r²SCAN+rVV10 with independent particles and HSE06's gap, at 589 nm gives LiTaTeO6 [R3] a birefringence at 589 nm, if that lies below the direct gap of 0.017 and a refractive index at 589 nm, if that lies below the direct gap of 2.07. r²SCAN with independent particles and HSE06's gap, at 589 nm predicts that γ-Si3N4 [Fd-3m] has a birefringence at 589 nm, if that lies below the direct gap of 0.000 and a refractive index at 589 nm, if that lies below the direct gap of 2.18. r²SCAN with independent particles and HSE06's gap, at 589 nm predicts that ordered GaSe0.5S0.5 [P3m1] has a birefringence at 589 nm, if that lies below the direct gap of 0.005 and a refractive index at 589 nm, if that lies below the direct gap of 2.99. r²SCAN with independent particles and HSE06's gap, at 589 nm predicts that BaGa2GeS6 [P1] has a birefringence at 589 nm, if that lies below the direct gap of 0.061 and a refractive index at 589 nm, if that lies below the direct gap of 2.41.